Computed values

Formula; System; Theory; Remark; Result
amorphous SiO2 with 4.1 OH per 100 Å² of surface; "reaction C2H2N3* + H2 → triazole + H* at a full inhibitor layer of 1,2,4-triazole (bound by triazole + OH* → C2H2N3* + H2O; 3.4 per nm²), 1.45 nm² slab cell, gas phase at 10 Pa"; transition-state theory on rev-vdW-DF2//r2SCAN+rVV10; "r2SCAN+rVV10 missed its lab check on layers' densities and losses; one patch of a glass that a learned potential made; the loss may only thin the layer; the slab has a lower form"; "common logarithm of the net per-site reaction rate in s⁻¹ at 150 °C, competition from other reactions ignored -12.7; common logarithm of the net per-site reaction rate in s⁻¹ at 250 °C, competition from other reactions ignored -9.8; common logarithm of the net per-site reaction rate in s⁻¹ at 350 °C, competition from other reactions ignored -7.9; common logarithm of the net per-site reaction rate in s⁻¹ at 450 °C, competition from other reactions ignored -6.5"
melt-quenched amorphous InGaZnO4 (quench rate 270 K/ps); "Zn atom (bonded to 4 O; 3.09 Å from the defect) at an O vacancy holding two H (charge 0; as two H on metals; the missing O was bonded to 3 Zn; nearest metals Zn at 1.6 Å, Zn at 2.1 Å, Zn at 2.3 Å, Zn at 3.1 Å and In at 3.7 Å)"; r2SCAN; "such values missed their lab check; a learned potential made the glass"; "electric quadrupole interaction constant C_Q(⁶⁷Zn) 17.1 MHz; EFG tensor asymmetry 0.78"